First-principles data

* GdTh5 (Cmmm): r2SCAN meta-GGA E_f 0.04 eV/atom
* cubic MgSc3O (Pm-3m): r2SCAN meta-GGA E_f -1.32 eV/atom
* trigonal Sn12AuAg3Hf20 (P-31m): r2SCAN meta-GGA E_f -0.39 eV/atom
* triclinic Ir8MgCu8Sr15O48 (P1): DFT (PBEsol) E_f -1.64 eV/atom
* YZr2N3 (C2/m): r2SCAN meta-GGA E_f -1.95 eV/atom
* C15 CaPt2 (Fd-3m): r2SCAN meta-GGA E_f -1.02 eV/atom
* monoclinic TaHfSe4 (C2/m): vdW-DF-cx E_f -1.04 eV/atom
* orthorhombic IrMg2Gd (Cmcm): r2SCAN+rVV10 E_f -0.45 eV/atom